NbSbP2O10 (space group P4mm) / AM05 (remark: doubtful: it includes the strain energy of another functional's geometry) / energy relative to the composition-weighted average of NbPO5 and SbPO5 in their P4/nmm forms: 3.559 meV/atom